Calculated properties

ordered Mg0.2Hg0.4Zn0.4Te (space group R3m) by GGA-PBEsol -> calculated energy gap 0.24 eV
InBi (space group I4/m) by r2SCAN meta-GGA -> calculated energy gap 0.00 eV
ZnScSe2 (space group R-3m), on the lattice of MgScSe2 by r2SCAN meta-GGA -> calculated energy gap 0.00 eV
ordered Hg0.4Zn0.6S0.4Te0.6 (space group Imm2) by GGA-PBEsol -> calculated energy gap 0.00 eV
SrSbBiO6 (space group P312) by LAK -> calculated energy gap 2.16 eV
Mn3CdN (space group Pm-3m), on the lattice of Mn3ZnN by LDA (VWN) -> calculated energy gap 0.00 eV
Ti2TaNbGe2 (space group P-4m2) by HSE06 hybrid DFT -> calculated energy gap 0.00 eV
Nb3AsP2 (space group P-6m2) by GGA-PBEsol -> calculated energy gap 0.00 eV
Cu2GaScS4 (space group I-42m) by HSE06 hybrid DFT -> calculated energy gap 2.26 eV
L21 YPd2Sn, at 7.5 GPa by HSEsol -> calculated energy gap 0.00 eV [measured: YPd2Sn (D0_3 (BiF3 type), Fm-3m) at ambient pressure: band gap = 0 eV (a metal, no gap)]
BaTiO3 (space group Amm2), +2.25% shear strain between [100] and [001] by B3PW91 -> calculated energy gap 4.16 eV [measured: BaTiO3 (P4mm): band gap = 3.2 eV (undoped)]
VPt (space group P4/mmm), -1% uniaxial strain along [001] by HSE06 hybrid DFT -> calculated energy gap 0.00 eV
FrOsF6 (space group R-3m) by HSE03 -> calculated energy gap 3.42 eV
Cu2CdSnSSe3 (space group Cm), +3% uniaxial strain along [010], other dimensions held by HSE06 hybrid DFT -> calculated energy gap 0.71 eV
CaLaIr2 (space group Fm-3m) by HSE06 hybrid DFT -> calculated energy gap 0.00 eV
ordered Ba0.75Ca0.25S (space group Cmmm) by DD-RSH-CAM+SOC -> calculated energy gap 3.71 eV